Calculated properties

Task: estimate the r2SCAN+rVV10 result for orthorhombic Cs5RuO4F2 in No. 38.
Answer: energy above hull 56 meV/atom, cohesive energy 3.89 eV/atom and density 4.78 g/cm³